crystal & case & functional & remark & energy change of the surface reaction, each species adsorbed on its own [eV] \\
\hline
reaction Ru(CH2CHCHCH2)(PhEt)* → Ru(cyclo[C(CHCH3)CHCHCHCHCH])(CH2CHCHCH2)* + H* on Ru(0001) & PhEt: ethylbenzene & r2SCAN+rVV10//rev-vdW-DF2 & this method puts whole depositions too far uphill & -1.41 \\